| Crystal | System | Theory | Remark | Kinetic energy of the NH3 centre-of-mass motion normal to the surface after 20.8 fs [eV] | Kinetic energy of the NH3 centre-of-mass motion normal to the surface after 41.8 fs [eV] | Kinetic energy of the NH3 centre-of-mass motion normal to the surface after 65.8 fs [eV] | Kinetic energy of the NH3 centre-of-mass motion normal to the surface after 91.3 fs [eV] | Kinetic energy of the NH3 centre-of-mass motion normal to the surface after 119.8 fs [eV] | Kinetic energy of the NH3 centre-of-mass motion normal to the surface after 149.8 fs [eV] |
|---|---|---|---|---|---|---|---|---|---|
| rearranged form of amorphous Si3N4 with NH2 and NH, then modified (added HF: 5.2 per nm²) | recoil ejection of NH3 from the surface, kick along the outward normal to the group NH3 as a whole, which has no covalent bonds to the surface and whose N lies 2.21 Å below the highest atom, 1.16 nm² cell at 0 K, one trajectory after a recoil of 0.5899 eV | r²SCAN molecular dynamics | may be off, as the trajectory didn't conserve energy well; a learned potential made the glass | 0.53 | 0.44 | 0.35 | 0.30 | 0.26 | 0.23 |